| formula | symmetry | method | formation energy referenced to the C2 phases of Ga$_4$Al$_2$AsSb$_5$ and In$_4$Al$_2$AsSb$_5$ [meV per atom] |
|---|---|---|---|
| In2Ga2Al2AsSb5 | P1 | DFT-PBEsol | 7.733 |